Calculated properties

| Formula | Space group | System | Theory | Result |
|---|---|---|---|---|
| MgGeAs2 | I-42d | (110) surface, 10.6 Å film | PBEsol | average nearest-neighbor distance 2.452 Å; slab thickness between the outermost nuclei 9.382 Å; minimum distance between any two atoms 2.318 Å |
| TiOBr | Pmmn | 2D form, 2-layer-thick film | r2SCAN+rVV10 | average nearest-neighbor distance 2.197 Å; thickness d from the bottommost to the topmost atom 13.19 Å; avg. interlayer spacing 8.011 Å |